Computed values

formula & symmetry & system & method & result \\
\hline
antiperovskite Co3SnC & Pm-3m & - & r2SCAN meta-GGA & largest atomic moment 0.97 μB; magnetisation 0.60 T; size of the spin polarisation at Fermi level 43 %; lead of parallel spins over the best other order 46 meV per magnetic atom \\
triclinic IrGe$_4$As$_3$ & P1, no. 1 & - & r²SCAN+rVV10 & shear modulus 72 GPa; Young's modulus 177 GPa \\
CoSn-type iron monostannide & - & elements: metals & r2SCAN meta-GGA & energy of the cheapest swap of two unlike atoms 2.03 eV \\
tetragonal ordered Ge$_{0.5}$Si$_{0.5}$S$_2$ & I$\bar{4}$, no. 82 & - & HSE06 hybrid DFT & formation energy -0.55 eV per atom \\
Hf3Ga2B4 & P-3m1 & - & revTPSS & density 10.38 g/cm³; states at Fermi level 0.46 per eV per atom \\
trigonal SbSiAs$_4$Te$_3$ & P$\bar{3}$, no. 147 & - & r2SCAN meta-GGA & density 4.69 g/cm³; energy above competing phases 4 meV/atom; cohesive energy 2.91 eV/atom \\
hexagonal Hf$_5$NiSb$_3$ & P6$_3$/mcm, no. 193 & (10$\bar{1}$0) facet, spin-paired calculation & r2SCAN meta-GGA & surface energy 1.13 J/m² \\
tetragonal IrOs$_2$O$_6$ & P4$_2$/mnm, no. 136 & (211) facet & r2SCAN meta-GGA & surface energy 1.90 J/m² \\